First-principles data

HSE06 gives ordered In2Se2.5S0.5 (space group C2/m) a calculated smallest valence-to-conduction band separation at the same k-point of 0.52 eV.

RPBE gives the (20-1) face of WAs2 (tungsten diarsenide) (space group C2/m) a NH3 adsorption energy (RPBE) of -0.15 eV.